DFT results

With PBE0@PBE, we obtain for Cs2SiF6 (space group Fm-3m) (on the lattice of Cs2GeF6) a computed lowest direct bandgap of 10.04 eV.